First-principles data

Compound	Space group	Functional	Result
Lu₂CrO₆	#19	DFT-r2SCAN	volume 12 Å³/atom
LaAcO₃ (011̄1) surface	#156	r2SCAN+rVV10	surface energy 0.9 J/m2
TaSbO₅	#14	DFT-r2SCAN	energy of formation -2.3 eV/atom
Ti₂Ru₂PtTe	#119	DFT-r2SCAN	net moment 0.0 μB/atom